Calculated properties

When NbAl3 in I4/mmm (D022 structure, in hydrostatic tension) is calculated with r2SCAN, the min. Nb-Al distance at max. stress (neighbors defined at zero strain) is 3.12 Å, the maximum Nb–Al bond length at peak stress (bonds as defined in the unstrained crystal) is 3.35 Å, the shortest interatomic distance d(Al–Al) at the highest stress for pairs that were neighbours before straining is 3.12 Å and the length of the longest original Al–Al bond at the stress maximum is 3.35 Å.